Q: What does DFT (PBEsol) give for substitutional Si on the Sn site (site 5 of 5) in monoclinic Sn₅Ge₈C [Cm] (on 1 of 15 sublattice sites)?
A: The density of states within about 0.4 eV of the Fermi level is 0.112 states/eV per atom.

Q: What does DFT (r2SCAN) give for tetragonal RhPd₈ [I4/mmm]?
A: The density of states within about 0.4 eV of the Fermi level is 1.739 states/eV per atom.

Q: What does BEEF-vdW give for tetragonal Sc₄TiN₄ [I4/m]?
A: The density of states within about 0.4 eV of the Fermi level is 0.439 states/eV per atom.

Task: estimate the hybrid DFT (HSE06) result for substitutional Ni on the Pt site in monoclinic Ca₂Pt₂In [C2/c] (Ni doping level: 25%).
Answer: density of states within about 0.4 eV of the Fermi level 0.322 states/eV per atom

Q: What does DFT (LDA) give for orthorhombic Ti₅VGa₆ [Immm]?
A: The density of states within about 0.4 eV of the Fermi level is 0.702 states/eV per atom.

Q: What does rMS-RPBEl give for a neutral vacant Si site (site 3 of 3) in tetragonal La₂Pd₃InSi₄ [P4̄m2] (supercell size: 30 atoms)?
A: The density of states within about 0.4 eV of the Fermi level is 0.385 states/eV per atom.

Q: What does HISS give for substitutional Zr on the Hf site in rhombohedral Hf₂Cr₃Mn [R3̄m] (on 1 of 8 sublattice sites)?
A: The density of states within about 0.4 eV of the Fermi level is 0.374 states/eV per atom.

Task: estimate the hybrid DFT (HSE06) result for Mo substituting for Hf in Hf2Zr3CrN6 [P-3m1] (1 in 6).
Answer: density of states within about 0.4 eV of the Fermi level 0.211 states/eV per atom, spin polarisation near the Fermi level -7.72 % and largest spin moment on one atom 2.549 μB

Q: What does optPBE-vdW give for substitutional Lu on the La site (next to 1 Sn and 5 Te) in tetragonal La₅SnTe₄ [I4/m] (on 1 of 15 sublattice sites)?
A: The density of states within about 0.4 eV of the Fermi level is 0.638 states/eV per atom.

Task: estimate the DFT (r2SCAN) result for Sr3RuO5 [Immm].
Answer: density of states within about 0.4 eV of the Fermi level 0.303 states/eV per atom, spin polarisation near the Fermi level -35.43 % and largest spin moment on one atom 0.753 μB

Q: What does DFT (PBEsol) give for a neutral Yb-on-Cd antisite in trigonal YbCdGe [P31m] (supercell size: 27 atoms) (remark: doubtful)?
A: The density of states within about 0.4 eV of the Fermi level is 3.621 states/eV per atom.

Task: estimate the DFT (PBEsol) result for a neutral Hf-on-Ni antisite in cubic HfRhNiSn [F4̄3m] (supercell size: 32 atoms).
Answer: density of states within about 0.4 eV of the Fermi level 0.672 states/eV per atom